First-principles data

| Formula | Symmetry | Method | Electron polaron level below the CBM [eV] | Electron self-trapping energy [eV] |
|---|---|---|---|---|
| BiMg2VO6 | Cmcm | r2SCAN meta-GGA | 1.66 | 0.67 |